{"compound": "CdIn3Sb4", "space_group": "P-43m", "method": "DFT (r2SCAN)", "ρ_calc [g/cm3]": 5.62, "ΔE vs. competing phases [meV/atom]": 55, "E_coh [eV per atom]": 2.46, "electronic DOS g(E_F) [per eV per atom]": 0.39}
{"compound": "monoclinic MgBeB₂O₅", "space_group": "No. 14", "method": "DFT (r2SCAN)", "ρ_calc [g/cm3]": 2.70, "ΔE vs. competing phases [meV/atom]": 39, "E_coh [eV per atom]": 6.34}
{"compound": "SnSe", "space_group": "R-3m", "observed": "SnSe (orthorhombic, Pnma): density 6.18 g/cm³", "method": "vdW-DF-cx", "ρ_calc [g/cm3]": 5.83, "ΔE vs. competing phases [meV/atom]": 84, "electronic DOS g(E_F) [per eV per atom]": 0.03}
{"compound": "tetragonal Ca₃Zn₂As₂H₄", "space_group": "No. 139", "method": "DFT (r2SCAN)", "ρ_calc [g/cm3]": 3.83, "ΔE vs. competing phases [meV/atom]": 56, "E_coh [eV per atom]": 2.93}
{"compound": "monoclinic Lu₂Se₂ClF", "space_group": "No. 11", "method": "r2SCAN+D4", "ρ_calc [g/cm3]": 6.48}
{"compound": "cubic CaMgFeH₆", "space_group": "No. 216", "method": "DFT-PBE", "ρ_calc [g/cm3]": 2.76, "ΔE vs. competing phases [meV/atom]": 18, "E_coh [eV per atom]": 2.84}
{"compound": "Ba2InTaO6", "space_group": "Fm-3m", "method": "DFT (r2SCAN)", "ρ_calc [g/cm3]": 7.73, "ΔE vs. competing phases [meV/atom]": -71, "E_coh [eV per atom]": 6.13}
{"compound": "cubic Nb₂PtAl", "space_group": "No. 216", "method": "DFT (r2SCAN)", "ρ_calc [g/cm3]": 10.30, "E_coh [eV per atom]": 5.86, "electronic DOS g(E_F) [per eV per atom]": 0.808}
{"compound": "SrAgP", "space_group": "P63/mmc", "method": "DFT (r2SCAN)", "ρ_calc [g/cm3]": 5.38, "ΔE vs. competing phases [meV/atom]": -56, "E_coh [eV per atom]": 3.57}
{"compound": "hexagonal Nb₂B₂C", "space_group": "No. 194", "method": "r2SCAN+rVV10", "ρ_calc [g/cm3]": 7.19, "E_coh [eV per atom]": 7.47, "electronic DOS g(E_F) [per eV per atom]": 0.23}
{"compound": "monoclinic V₅Mo₇P₄", "space_group": "No. 5", "method": "DFT (r2SCAN)", "ρ_calc [g/cm3]": 7.90, "ΔE vs. competing phases [meV/atom]": 42, "E_coh [eV per atom]": 5.28, "electronic DOS g(E_F) [per eV per atom]": 0.35}
{"compound": "Be(N3)Br", "space_group": "P21/c", "method": "r2SCAN+rVV10", "ρ_calc [g/cm3]": 2.70, "E_coh [eV per atom]": 4.23}
{"compound": "orthorhombic K₃PO₂S₂", "space_group": "No. 62", "method": "r2SCAN+rVV10", "ρ_calc [g/cm3]": 2.29, "E_coh [eV per atom]": 4.08}
{"compound": "LiNiSn", "space_group": "P63/mmc", "method": "DFT-PBEsol", "ρ_calc [g/cm3]": 6.86, "electronic DOS g(E_F) [per eV per atom]": 0.37}
{"compound": "tetragonal Zr₃Co₂Pd", "space_group": "No. 123", "method": "DFT (r2SCAN)", "ρ_calc [g/cm3]": 8.01, "ΔE vs. competing phases [meV/atom]": 32, "E_coh [eV per atom]": 5.51, "electronic DOS g(E_F) [per eV per atom]": 0.68}
{"compound": "orthorhombic Ca₃AsN", "method": "r2SCAN+rVV10", "ρ_calc [g/cm3]": 3.30, "E_coh [eV per atom]": 4.13}
{"compound": "tetragonal Y₄S₅", "space_group": "No. 87", "method": "DFT (r2SCAN)", "ρ_calc [g/cm3]": 4.10, "ΔE vs. competing phases [meV/atom]": 7, "E_coh [eV per atom]": 5.84, "electronic DOS g(E_F) [per eV per atom]": 0.32}
{"compound": "rhombohedral SrSnO₃ (strontium stannate)", "space_group": "No. 148", "observed": "SrSnO3 (orthorhombic, Pnma): density 6.56 g/cm³ (powder, X-ray density)", "method": "r2SCAN+rVV10", "ρ_calc [g/cm3]": 5.80, "E_coh [eV per atom]": 5.28}
{"compound": "2Ha-tantalum diselenide", "observed": "density 8.669 g/cm³ (2H)", "method": "DFT (r2SCAN)", "ρ_calc [g/cm3]": 8.01}
{"compound": "trigonal Rh₂BeSi₂", "space_group": "No. 164", "method": "DFT (r2SCAN)", "ρ_calc [g/cm3]": 6.87, "ΔE vs. competing phases [meV/atom]": 73, "E_coh [eV per atom]": 5.43, "electronic DOS g(E_F) [per eV per atom]": 0.30}
{"compound": "Ti₂ZnN MAX phase", "method": "DFT (r2SCAN)", "ρ_calc [g/cm3]": 5.55, "ΔE vs. competing phases [meV/atom]": 37, "electronic DOS g(E_F) [per eV per atom]": 0.49}
{"compound": "rhombohedral Sn₂NbS₂", "space_group": "No. 160", "method": "DFT (LDA)", "ρ_calc [g/cm3]": 6.23, "electronic DOS g(E_F) [per eV per atom]": 0.39}
{"compound": "tetragonal barium cyanamide", "observed": "BaCN2 (orthorhombic, Pn21a or Pnma): density 3.11 g/cm³ (single crystal, X-ray density, X-ray diffraction)", "method": "DFT (r2SCAN)", "ρ_calc [g/cm3]": 4.51, "ΔE vs. competing phases [meV/atom]": -438, "E_coh [eV per atom]": 5.75}
{"compound": "LiRu2Sn", "space_group": "Fm-3m", "method": "DFT (r2SCAN)", "ρ_calc [g/cm3]": 9.23, "E_coh [eV per atom]": 4.29, "electronic DOS g(E_F) [per eV per atom]": 1.023}
{"compound": "trigonal K₂Ag₃BH₄", "space_group": "No. 156", "method": "DFT (r2SCAN)", "ρ_calc [g/cm3]": 3.66, "ΔE vs. competing phases [meV/atom]": 37, "E_coh [eV per atom]": 2.82, "electronic DOS g(E_F) [per eV per atom]": 0.16}
{"compound": "monoclinic niobium ditelluride", "observed": "density 7.6 g/cm³", "method": "r2SCAN+rVV10", "ρ_calc [g/cm3]": 7.23, "ΔE vs. competing phases [meV/atom]": -52, "E_coh [eV per atom]": 4.47, "electronic DOS g(E_F) [per eV per atom]": 0.36}
{"compound": "orthorhombic SrZnSi₂", "space_group": "No. 63", "method": "r2SCAN+rVV10", "ρ_calc [g/cm3]": 4.30, "ΔE vs. competing phases [meV/atom]": 30, "E_coh [eV per atom]": 3.70, "electronic DOS g(E_F) [per eV per atom]": 0.23}
{"compound": "orthorhombic SrSn₂Se₄", "space_group": "No. 40", "observed": "SrSn2Se4 (orthorhombic): density 5.245 g/cm³ (X-ray density)", "method": "r2SCAN+rVV10", "ρ_calc [g/cm3]": 5.18, "ΔE vs. competing phases [meV/atom]": 32, "E_coh [eV per atom]": 3.79}
{"compound": "hexagonal Sr₂Hg₂I", "space_group": "No. 194", "method": "DFT-PBEsol", "ρ_calc [g/cm3]": 6.74, "electronic DOS g(E_F) [per eV per atom]": 0.51}
{"compound": "RbClF2", "space_group": "I4/mcm", "method": "r2SCAN+rVV10", "ρ_calc [g/cm3]": 3.33, "ΔE vs. competing phases [meV/atom]": 7, "E_coh [eV per atom]": 2.82}
{"compound": "hexagonal Na₅AuBi₂", "space_group": "No. 187", "method": "r2SCAN+rVV10", "ρ_calc [g/cm3]": 5.50, "ΔE vs. competing phases [meV/atom]": 47, "E_coh [eV per atom]": 2.23, "electronic DOS g(E_F) [per eV per atom]": 0.03}
{"compound": "TiOF2", "space_group": "P2/m", "observed": "TiOF2 (cubic, Pm-3m): density 3.09 g/cm³ (X-ray diffraction)", "method": "DFT (r2SCAN)", "ρ_calc [g/cm3]": 3.05, "ΔE vs. competing phases [meV/atom]": 35, "E_coh [eV per atom]": 5.85}